Simulation summary

TiZr₂Se₃Te₃ (P3m1), P replacing Se (PSe) (site 3 of 3), 1/12 substitution | PET-OMAD-S (machine-learned potential) (remark: doubtful: it includes the strain energy of another functional's geometry) | substitution energy 1.59 eV
AuSc₅Mg₄ (P4/mmm), Ag replacing Mg (AgMg) (8-fold site), 1/16 substitution | hybrid DFT (HSE06) (remark: doubtful: it includes the strain energy of another functional's geometry) | substitution energy -0.36 eV